DFT results

Calculations on P4/nmm BaHI(001) on Pm-3m BaSnO3(100) with r2SCAN+rVV10 with HSE06 band edges yield a ΔE_v (BaHI relative to BaSnO3) of 0.582 eV and a ΔE_c (BaHI relative to BaSnO3) of 1.49 eV.